{"formula": "CH₃NCH on W(110)", "xc": "rev-vdW-DF2", "shortest C–W bond length between adsorbate and surface [angstrom]": 2.16, "shortest N–W bond length between adsorbate and surface [angstrom]": 2.16, "C–H bond length in the adsorbate [angstrom]": 1.10, "longest C-N bond length in the adsorbate [angstrom]": 1.48}